DFT results

AlH3 (Pnnm), (001) surface, 8.6 Å film; LDA; electron affinity 3.78 eV
CuPt-ordered InGaAs2 (R3m), (11-20) surface, 12.5 Å film; PBEsol; electron affinity 4.16 eV